Calculated properties

## FeTe2 [P-3m1]
LAK results
remark: not the ground state
electronic density of states near the Fermi level (within about 0.2 eV): 0.803 states/eV per atom
⟨vF⟩: 3.865 10⁵ m/s
spin polarisation near the Fermi level: -28.55 %
largest on-site spin moment: 2.467 Bohr magnetons

## AlPd₅I₂, sheet, +1.5% uniaxial strain in its plane, at right angles to a shortest lattice vector, other dimensions held
PBEsol results
electronic density of states near the Fermi level (within about 0.2 eV): 0.333 states/eV per atom
ΔE vs. the undeformed cell: 1.085 meV/atom
uniaxial stress (tension positive): 1.163 N/m

## Sn₂RbPCl₆ [P4/mmm]
WC results
electronic density of states near the Fermi level (within about 0.2 eV): 1.395 states/eV per atom

## moncheite (PtTe₂)
r²SCAN results
electronic density of states near the Fermi level (within about 0.2 eV): 0.389 states/eV per atom

## SnAuIn₃ [Cm], on the lattice of In3CuSn
PBEsol results
remark: doubtful: the k-mesh, or the interpolation on it, may be too coarse
electronic density of states near the Fermi level (within about 0.2 eV): 0.361 states/eV per atom

## SnAlCr₄C₂ [P-6m2], -1.2% biaxial strain in the (0001) plane
PBEsol results
electronic density of states near the Fermi level (within about 0.2 eV): 0.916 states/eV per atom
spin polarisation near the Fermi level: -5.38 %
largest on-site spin moment: 0.428 Bohr magnetons
ΔE vs. the undeformed cell: 3.940 meV/atom
average in-plane normal stress (+ tensile, − compressive): -4.608 GPa

## EuO [Fm-3m]
LAK results
remark: doubtful
electronic density of states near the Fermi level (within about 0.2 eV): 0.420 states/eV per atom
spin polarisation near the Fermi level: 89.85 %

## PbAg₂Si [P6₃/mmc]
revPBE results
electronic density of states near the Fermi level (within about 0.2 eV): 0.332 states/eV per atom

## ZrHfN₂ [P-6m2], +0.5% uniaxial strain along [1-100]
AM05 results
electronic density of states near the Fermi level (within about 0.2 eV): 0.268 states/eV per atom

## RuBr3 [P63/mcm]
PBE+D3(BJ) results
electronic density of states near the Fermi level (within about 0.2 eV): 0.736 states/eV per atom

## BaSrCr2O6 [Fm-3m], +3% biaxial strain in the (001) plane
vdW-DF2 results
electronic density of states near the Fermi level (within about 0.2 eV): 0.736 states/eV per atom
largest on-site spin moment: 1.700 Bohr magnetons

## VNbSe4 [P-6m2], +1.6% biaxial strain in the (0001) plane
LDA results
electronic density of states near the Fermi level (within about 0.2 eV): 0.754 states/eV per atom
spin polarisation near the Fermi level: -17.40 %
largest on-site spin moment: 0.775 Bohr magnetons